Simulation summary

Calculations on one Ru atom adsorbed on Mo(110) containing 25 at.% Ru in the topmost layer with r²SCAN+rVV10 (remark: this method missed its lab check on metal adatoms; the added element's arrangement is assumed) yield an adsorption energy from the free atom (negative if bound) of -6.242 eV.

Calculations on a single ruthenium adatom on W(110) whose surface layer is a quarter Ir with RPBE (remark: the same calculation in r2SCAN+rVV10 missed its lab check on metal adatoms; the added element's arrangement is assumed) yield an adsorption energy from the free atom (negative if bound) of -5.984 eV.

Calculations on a single Cl atom adsorbed on Cu(100) with r²SCAN+rVV10 (remark: not checked against measurements) yield an adsorption energy from the free atom (negative if bound) of -3.781 eV.

With GGA-PBEsol, we obtain for a single molybdenum adatom on Ru(0001) whose surface layer is a quarter Pb (remark: the same calculation in r2SCAN+rVV10 missed its lab check on metal adatoms; the adatom is metastable, as it's lower once it enters or rearranges the surface; the added element's arrangement is assumed) an adsorption energy from the free atom (negative if bound) of -5.681 eV.

With RPBE, we obtain for one Nb atom adsorbed on two epitaxial Nb monolayers constrained to the in-plane lattice of their Ta(110) substrate (remark: the same calculation in r2SCAN+rVV10 missed its lab check on metal adatoms; functionals disagree on its spin; the added element's arrangement is assumed) an adsorption energy from the free atom (negative if bound) of -4.990 eV.